Simulation summary

Crystal; Symmetry; Functional; Result
Ti2AuO; Cmcm; DFT-r2SCAN; "mean Bader basin volume (Ti) 10.6 Å³; mean Bader basin volume (Au) 21.8 Å³; mean Bader basin volume (O) 10.2 Å³"
Ca₆AlN₅; P6₃/mcm; DFT-r2SCAN; "elastic constant (C11) 156 GPa; elastic constant (C12) 56.7 GPa; elastic constant (C13) 29.9 GPa; elastic constant (C33) 167 GPa; elastic constant (C44) 16.7 GPa"